Calculated properties

amorphous SiBCN (hydrogen content 8 at.%, cell composition Si28B24N54C8H10), reaction Si-C + H2 → Si-H + H-C of one molecule with one Si-C bond, attack at the Si of one SiN2C2 unit, 1.9 Å bond taken as typical, leaving C attached to 2 B and 2 Si at 95°, 115° and 130° to this bond by PBE0-D3(BJ) on r2SCAN+rVV10 geometries (remark: not checked against measurements; the glass is a bond-switching model; this glass's gap and easiest reactions may be those of defects) -> reactant complex energy with respect to the isolated molecule and the empty glass 1.92 eV
reaction Al(CH2CHCH2)(N(CH3)2)2* → Al(N(CH3)2)2* + CH2CHCH2* on Al/Co-terminated CoAl(110) by harmonic transition-state theory on r2SCAN+rVV10//rev-vdW-DF2 (remark: the same calculation in rev-vdW-DF2 missed its lab check on barriers; the slab's lower magnetic state isn't used) -> log10 of the reverse rate constant in s⁻¹ at 300 °C, per site at unit coverages 8.7, log10 of the reactive uptake coefficient per gas-surface collision at T = 300 °C 0.0
a-InGaZnO (In:Ga:Zn = 5:1:3), O atom (bonded to 2 In and 2 Zn; 3.21 Å from the defect) at an O vacancy (charge +2; the missing O was bonded to 3 In; nearest metals In at 2.1 Å, In at 2.4 Å, In at 2.5 Å, Ga at 3.1 Å and Zn at 3.5 Å) by r²SCAN (remark: not checked against measurements; a learned potential made the glass; without the cell's charged background, about 0.2 eV higher per unit of positive charge; with the core hole its sign may differ) -> O 1s BE shift (initial state only) vs. mean O BE of the defect-free film -0.29 eV, defect-induced initial-state shift in the O 1s binding energy of the same atom 0.41 eV
P42/nmc tetragonal HfO2 containing 6.25% lanthanum and 6.25% tantalum on the metal sites, in-plane lattice fixed to the polar phase's (001) plane at -2% biaxial strain, most stable orientation of this phase, one Hf28La2Ta2O64 special quasirandom structure by GGA-PBEsol (remark: not checked against measurements; the tetragonal cell is distorted, and is tetragonal only on average) -> min(a_pc, b_pc, c_pc) 4.955 Å, intermediate-length cell edge in the pseudocubic setting 5.146 Å, largest of the three pseudocubic cell lengths 5.297 Å
the aqueous cleavage of the Ge-Ge bond of Ge(OH)3-GeH3 (a cluster model of germanium) by F⁻, 3 further explicit waters, etchant at 1 mol/L, associative path by ωB97M-V/C-PCM//B3LYP-D4 (remark: this method missed its lab check; the change with temperature is unreliable; ωB97M-V's barriers for Ge and SiGe are far above those from measured etch rates) -> log10 of the per-bond transition state theory rate in s⁻¹ at 80 °C in 1 M etchant -5.5
BN (space group F-43m), Cl on N's site, charge +2, no free-carrier scattering, 1e20 defects/cm³, 300 K, relaxation-time approximation by PBEsol (partly with r2SCAN force constants) + T-matrix and Boltzmann transport (remark: the same calculation in r2SCAN missed its lab check on dopants that give free carriers; the defect's scattering is probably a little low; from a small supercell, whose images affect the defect strongly) -> phonon frequency at 50% cumulative lattice thermal conductivity 6.9 THz, phonon mean free path ℓ at which the normalised accumulated κ is 50% 470 nm
gaseous TaOBr⁺, doublet, cation of: bromooxotantalum by ωB97X-D3(BJ) -> distance between Ta and O 1.666 Å, distance between Ta and Br 2.340 Å, ∠Br–Ta–O 105 deg
sinoite (disilicon dinitride oxide), V(N) defect, q = +1 by r²SCAN (remark: such values missed their lab check; the frozen core may make Si's shifts 10 to 20% too large) -> initial-state Si 2p core-level binding-energy shift relative to the perfect crystal (single atom 1.7 Å from the defect center, lower value of the 2 inequivalent sites at that distance) 1.33 eV, mean Si 2p BE shift vs. defect-free bulk in the initial-state approximation (2 atoms 1.7 Å from the defect centre, higher-valued of 2 groups at this distance) 1.42 eV, Si 2p initial-state CLS (binding-energy scale, perfect-crystal reference) of one atom at a distance of 3.2 Å from the defect centre 0.68 eV, Si 2p initial-state CLS (binding-energy scale, perfect-crystal reference) of one atom at a distance of 3.3 Å from the defect centre 0.65 eV, Si 2p initial-state CLS (binding-energy scale, perfect-crystal reference) of one atom at a distance of 3.5 Å from the defect centre 0.63 eV
surface reaction TaBr5(a) → TaBr4(a) + Br(a) on the N termination of ε-TaN(10-11) by harmonic transition-state theory on RPBE//rev-vdW-DF2 (remark: it probably has a faster way to split; a reactant or product has no intact minimum) -> log10 of the reverse rate constant in s⁻¹ at 300 °C, per site at unit coverages -4.7
reaction MoH2Cp2* + O* → MoH2(Cp)* + cyclo[CH(O)CHCHCHCH]* on Mo(110) precovered with 11.4 O per nm², in-plane cell area 1.75 nm² by harmonic transition-state theory on optB88-vdW//rev-vdW-DF2 (remark: the same calculation in rev-vdW-DF2 missed its lab check on clean surfaces' barriers; the layer rearranges into a lower form than its reference; the layer has a lower arrangement that the search missed; the barrier may be far too high, as the path may not begin at the reactant's lowest pose; the barrier may be too low, as DFT didn't follow the whole path; DFT didn't follow the whole path; may be too fast, as any rise to the separated fragments isn't counted) -> log10 of the forward rate constant in s⁻¹ at 200 °C, per site at unit coverages -2.8, log10 of the forward rate constant in s⁻¹ at 300 °C, per site at unit coverages 0.1, log10 of the forward rate constant in s⁻¹ at 400 °C, per site at unit coverages 2.1
the (021) twin boundary in monoclinic ZrO2 by r²SCAN (remark: not checked against measurements; a lower structure may exist; may depend on the cell's size) -> work of separation relative to the crystal's relaxed free surfaces 2.48 J/m²
the gas-phase dissociative ionization e⁻ + SiCp → Si⁺ + Cp + 2 e⁻ by r2SCAN-D4//ωB97X-D3(BJ) (remark: not checked against measurements) -> thermochemical threshold E_th(0 K) 11.35 eV
gaseous SiH3I, name: iodosilane by ωB97M-V//ωB97X-D3(BJ) -> Si 3p character of the added electron's orbital in the geometry-optimised anion 46 %, I 5p character of the added electron's orbital in the geometry-optimised anion 30 %, Si 3s character of the added electron's orbital in the geometry-optimised anion 14 %, H 1s character of the added electron's orbital in the geometry-optimised anion 7 %, root-mean-square radius of the excess electron's orbital at the optimized anion geometry 2.3 Å
short-circuited TaC(111)/wz-Al0.67Sc0.33N(0001)/TaC(111) heterostructure with each electrode terminated by its C plane, 8 cation layers, ordered alloy whose minority cations form zigzag chains, rocksalt TaC pseudomorphic to the film, single ferroelectric domain, abrupt junctions by self-consistent HSE06 on r2SCAN+rVV10 geometries (remark: not checked against measurements; a hybrid is unreliable in the metal) -> out-of-plane electric field E_film (negative if opposed to the polarization P) 2.3 MV/cm
H interstitial in amorphous In-Zn-O (In:Zn = 1:5), H in a hydroxyl, charge state q = -1, hydroxyl O attached to Zn at 1.95 Å and to In at 2.23 Å, next O 1.63 Å from this H by r²SCAN (remark: a learned potential made the glass; this method's wavenumbers just missed their lab check) -> calculated harmonic O-H stretch frequency 3053 1/cm, d(O–H) 0.997 Å, net charge on H by Bader partitioning 0.60 e
AlN(10-10) fully covered with Al–NH2 and N–H groups (one adsorbate per top-layer Al or N), band of the symmetric N-H stretch of NH2 bonded to Al and Hf (one mode per cell) at the reacting site after the step N-H* + HfCl4 → N-HfCl3* + HCl, in-plane cell area of 0.9 nm² by rev-vdW-DF2 (remark: the product may have lower forms) -> mean internuclear distance r of the bonds taking part in the stretch 1.030 Å
the gas-phase reaction Ta((CH3)3CN)(N(CH3)2)3 → Ta((CH3)3CN)(CH3NCH2)(N(CH3)2) + HN(CH3)2 by r2SCAN-D4//PBE0-D3(BJ) (remark: the same calculation in ωB97M-V missed its lab check on main-group barriers; the saddle lies below the separated products) -> activation enthalpy of an individual reaction step at 298 K 149.4 kJ mol⁻¹
B4 zinc oxide, Cr(Zn) defect, charge +2, spin 1, about C3v symmetry, nucleus: O with 4 Zn at 1.94 to 1.99 Å, 3.77 Å from the atom with the most spin, mean of 3 alike by HSE -> smallest-magnitude principal value of the ¹⁷O hyperfine tensor -0.09 MHz, principal component of A(¹⁷O) with the second-largest magnitude -0.14 MHz, ¹⁷O A-tensor eigenvalue of largest magnitude -0.67 MHz, core-polarisation term of the isotropic ¹⁷O HFCC 0.01 MHz
α-cristobalite SiO2(101) with 4.9 single silanols per nm², gain peak (mostly the symmetric C-H stretch of CH3 bonded to C) in the infrared difference spectrum (after less before, reacting groups only, field normal to the surface, 20 cm-1 line width) of the step O-H* + Mo(NtBu)2(NMe2)2 → O-Mo(NtBu)2(NMe2)* + HNMe2, 1.6 nm² cell by r2SCAN+rVV10 (remark: such values missed their lab check in r2SCAN+rVV10; the product may have lower forms) -> harmonic vibrational frequency 3016 1/cm
S + Fe system (two neutral atoms in free space), lowest state found, head-on (180° c.m. scattering), c.m. energies by scalar-relativistic Hartree-Fock (remark: not checked against measurements) -> distance of closest approach r_0 at E = 1 eV 1.759 Å, distance of closest approach r_0 at E = 3 eV 1.635 Å, distance of closest approach r_0 at E = 10 eV 1.426 Å, distance of closest approach r_0 at E = 30 eV 1.178 Å, distance of closest approach r_0 at E = 100 eV 0.900 Å, distance of closest approach r_0 at E = 300 eV 0.690 Å
4H-silicon carbide (space group P6_3mc), Si(C)–H(i) center, 4H polytype, charge +1, on the C site with 4 Si at 1.89 Å, atom: Si with 4 C at 1.88 to 1.91 Å, 2.6 Å from the defect by r2SCAN ΔSCF (remark: such values missed their lab check; the frozen core may make Si's shifts 10 to 20% too large) -> Si 2p core-level shift relative to the same site in the perfect crystal 0.53 eV, Si 2p binding energy minus its site-averaged value in the defect-free lattice 0.52 eV, Si 2p BE shift due to initial-state effects, relative to the same lattice site in the pristine bulk 0.57 eV, core-hole screening component of the silicon 2p XPS chemical shift vs. the same crystallographic site in the defect-free crystal -0.04 eV
tungsten carbide (WC) (space group P-6m2), vacancy-assisted Cu migration, on the C sublattice, in a pair with one C vacancy by HSE06 on r2SCAN geometries (remark: not checked against measurements; a hybrid on so coarse a k-mesh is unreliable in a metal; activation energies built on it missed their lab check) -> activation energy for migration within the (001) plane 3.02 eV
amorphous Ga-Zn-O with Ga:Zn = 1:5, Zn atom (bonded to 4 O; 3.84 Å from the defect) (the lower in coupling of 2 such) at an O vacancy holding two H (charge +2; as one H on metal and a hydroxyl; the missing O was bonded to 4 Zn; nearest metals Zn at 2.1 Å, Zn at 2.2 Å, Zn at 2.3 Å, Zn at 2.8 Å and Zn at 3.7 Å) by LAK on r2SCAN geometries (remark: such values missed their lab check; a learned potential made the glass) -> C_Q(⁶⁷Zn) -26.2 MHz
the transition state of the gas-phase protolysis MoOF4 + N2H4 → MoO(NH2NH)F3 + HF, singlet path by ωB97X-D3(BJ) -> r(Mo–F) for the bond being broken 2.27 Å, Mayer bond order of the scissile molybdenum–fluorine bond 0.35, r(H–N) for the bond being broken 1.26 Å, Mayer bond order of the scissile hydrogen–nitrogen bond 0.45, length of the forming Mo–N bond 2.11 Å, Mayer bond order of the incipient Mo···N bond 1.24
gas-phase dissociative electron attachment e⁻ + SiPhF2 → SiPhF⁻ + F by PBE0-D3(BJ)//ωB97X-D3(BJ) (remark: not checked against measurements) -> thermochemical threshold E_th(0 K) 4.08 eV
shorted metal-insulator-metal capacitor with MoSi2(110) electrodes and a wurtzite AlN(0001) dielectric, 8 cation planes thick, tetragonal MoSi2 strained to fit the film, abrupt single-domain model, polarized from bottom to top, with one N moved from the film's outermost layer into the electrode at the bottom interface, one per 75 Å², neutral cell, planes counted from the interface that the polarization points away from by r2SCAN+rVV10 (remark: not checked against measurements; an electrode reconstructed) -> out-of-plane component of the cation–anion relative polar displacement for cation layer 1 0.56 Å, out-of-plane component of the cation–anion relative polar displacement for cation layer 2 0.59 Å, out-of-plane component of the cation–anion relative polar displacement for cation layer 3 0.59 Å, out-of-plane component of the cation–anion relative polar displacement for cation layer 4 0.59 Å, out-of-plane component of the cation–anion relative polar displacement for cation layer 5 0.59 Å, out-of-plane component of the cation–anion relative polar displacement for cation layer 6 0.59 Å
Si(100)-(2×1), with one Br on each dimer atom, one impact of a neutral 50 eV Ar atom, incident at 75° from the normal, on a line that passes 1.68 Å from Br 2.1 Å above the top and 0.29 Å from Br 2.1 Å above the top, slab at 0 K, depths below the host's highest atom, negative above it by r2SCAN molecular dynamics (remark: one trajectory, not a mean) -> E_kin,proj(t = 124.9 fs) 47.33 eV
beta-silicon nitride, Ge(Si)–O(N) center, charge 0, spin 1/2, on the N site with 3 Si at a mean 1.73 Å, about Cs symmetry, nucleus: Si with 4 N at 1.71 to 1.76 Å, 2.78 Å from the atom with the most spin, mean of 2 alike by HSE (remark: this charge is never the stable one; the isotropic part lacks core polarization) -> A_iso(²⁹Si) -0.89 MHz, ²⁹Si anisotropic HFCC A_aniso (A∥ = A_iso + 2A_aniso) -1.10 MHz
the reaction SiH3OC(CH3)(CHC(CH3)(O))* → SiH2OC(CH3)(CHC(CH3)(O))* + H* on Co(0001) by rev-vdW-DF2 (remark: this method missed its lab check; a lower, chelated state may have been missed; the path may rise further; it probably has a faster way to split; only an estimate, as no saddle converged; further bonds break past the saddle) -> transition-state energy relative to the adsorbed reactant 0.26 eV
adsorbate-free Ru(0001), Al atom (bonded to 2 C, and to 3 Ru of the surface) of intact adsorbed AlHMe2, adsorbed at a surface density of 0.99 × 10¹⁴ per cm² by r2SCAN ΔSCF on r2SCAN+rVV10 geometries (remark: not checked against measurements; at best metastable, as a reacted form is lower) -> core-level Al 2p3/2 binding-energy shift (relative to Al bonded to H and 2 C in gaseous AlHMe2, after adding the adsorbate-free surface's work function) -2.35 eV, initial-state part of the Al 2p3/2 shift (relative to Al bonded to H and 2 C in gaseous AlHMe2, after adding the adsorbate-free surface's work function) 1.01 eV, final-state (screening) part of the Al 2p3/2 shift (relative to Al bonded to H and 2 C in gaseous AlHMe2, after adding the adsorbate-free surface's work function) -3.36 eV
fragmentation of the cyclic adsorbate C(CH2CH3)(SiCl2)CHCHCHCH into ethyl-Cp and SiCl2 adspecies on the silicon-terminated (111) facet of NiSi2 by RPBE//rev-vdW-DF2 (remark: not checked against measurements) -> energy of reaction with all species adsorbed separately -0.29 eV
first transition state in the aqueous cleavage of the Si-H bond of Si(SiH3)2F-H (a cluster model of silicon) by water, 3 further explicit waters, in pure water, associative path; at this point: Si-O forms and 2 H transfers by B3LYP-D4/C-PCM -> Si–H_LG distance (LG: leaving group) 1.484 Å, imag. freq. (abs. value) 478 1/cm, length of the forming Si–O bond 1.823 Å, ∠(incoming group···central atom–leaving group) 87 deg